HSE03 gives an Al3PAs2(11-20) slab in P3m1 (t_film = 5.9 Å) an electron affinity (EA) of 5.03 eV.

DFT-LDA predicts that a two-dimensional crystal of AgScP2S6 in P-31c (layer number N = 1) has an electron affinity (EA) of 4.26 eV.

DFT (PBE) gives a zincblende SiGe(1 1 0) slab (hydrogen-terminated film, 6.0 Å thick) an electron affinity (EA) of 3.18 eV.

DFT (PBEsol) predicts that a two-dimensional crystal of MgGe3O4 (remark: doubtful) has an electron affinity (EA) of 3.31 eV.

DFT-LDA predicts that the (110) surface of HfTiSe4 in I41/amd (6.2 Å film) has an electron affinity (EA) of 5.30 eV.

DFT-LDA predicts that the (11-20) surface of LiGaS2 in P3m1 (7.6 Å film) has an electron affinity (EA) of 4.19 eV.

PBE+D3(BJ) predicts that a two-dimensional crystal of BiSbTe3 in C2/m (2 monolayers) has an electron affinity (EA) of 4.35 eV.

HSE06@PBE gives a GeSiO4(1 1 0) slab in C2221 (t_film = 15.0 Å) an electron affinity (EA) of 3.79 eV.

r2SCAN meta-GGA gives the (100) surface of MgCdZn3Se5 in Imm2 (4.1 Å film) an electron affinity (EA) of 3.36 eV.

r2SCAN meta-GGA predicts that a SnSi2Ge3(11-20) slab in P3m1 (hydrogen-terminated film, 6.1 Å thick) has an electron affinity (EA) of 3.13 eV.

PBE+D3(BJ) gives a Hg2SeTe(11-20) slab in P3m1 (t_film = 8.9 Å) an electron affinity (EA) of 4.18 eV.

r2SCAN meta-GGA gives a two-dimensional crystal of Si2Ge2H (outermost H replaced by Cl) an electron affinity (EA) of 5.40 eV.

PBE+D3(BJ) predicts that a two-dimensional crystal of 3R-tungsten disulfide in R3m (2 monolayers) (remark: doubtful) has an electron affinity (EA) of 3.91 eV.

DFT (PBEsol) predicts that the (11-20) surface of KBiS2 in R-3m (6.1 Å film) has an electron affinity (EA) of 3.43 eV.

DFT (PBE) predicts that the (110) surface of SnSiO4 in C2221 (15.8 Å film) has an electron affinity (EA) of 5.70 eV.

DFT (PBE) predicts that a two-dimensional crystal of 1T-platinum diselenide in P-3m1 (layer number N = 1) has an electron affinity (EA) of 4.30 eV.